crystal & space group & system & functional & remark & result \\
\hline
barium gold zinc phosphide (Ba$_3$Au$_2$Zn$_2$P$_4$) & P$\bar{3}$m1 & - & r2SCAN & - & lattice parameter a 4.322 Å; lattice parameter c 16.56 Å \\
tungsten manganese silicide (WMn$_2$Si) & Fm$\bar{3}$m & (110) surface, 10.1 Å film & HSE06 & doubtful: it includes the strain energy of another functional's geometry & surface energy γ 2.13 J/m2 \\
ruthenium iron phosphide (RuFeP$_4$) & P2/m & - & HSE06 & - & calculated minimum vertical band gap 1.972 eV; directional harmonic mean hole mass ⟨1/m$_h$*⟩⁻¹ 0.309 m_e \\
Hf$_5$Ru$_4$Co intermetallic & P4/mmm & - & BEEF-vdW & - & calculated band gap E$_g$ 0.00 eV \\
Ba$_2$SrZn$_2$Ga$_2$ intermetallic & R$\bar{3}$m & neutral barium-site vacancy (V$_{\mathrm{Ba}}$), 28-atom cell & MS1 & - & average DOS within approximately ±0.4 eV of the Fermi level 0.803 states/eV per atom \\
HgO & P3221 & Se substituting for Hg, 1 in 12 & LDA & doubtful: it includes the strain energy of another functional's geometry & substitution energy E$_{sub}$ 0.88 eV \\
V$_3$Cr$_5$ intermetallic & P4/mmm & (110) surface, 10.1 Å film & HSE06 & doubtful: it includes the strain energy of another functional's geometry & surface energy γ 3.51 J/m2 \\
NbW$_3$S$_7$Se & P3m1 & - & r2SCAN+rVV10 & - & average DOS within approximately ±0.4 eV of the Fermi level 0.202 states/eV per atom \\
La$_9$Co$_2$Sn$_3$ intermetallic & P$\bar{3}$m1 & neutral tin-site vacancy (V$_{\mathrm{Sn}}$) (site 1 of 2), 28-atom cell, from the pure elements & PBEsol & - & formation enthalpy 3.77 eV \\
AuCu$_5$ intermetallic & Cmmm & neutral gold-site vacancy (V$_{\mathrm{Au}}$), 36-atom cell, Au-rich & rev-vdW-DF2 & doubtful: it includes the strain energy of another functional's geometry & formation enthalpy 1.26 eV \\
ZrTa7C4 & P3m1 & - & PBEsol & - & incompressibility 250 GPa \\
yttrium scandium silver sulfide (YSc$_2$Ag$_3$S$_6$) & P31m & - & PBEsol & - & conduction-band effective mass 0.70 m_e \\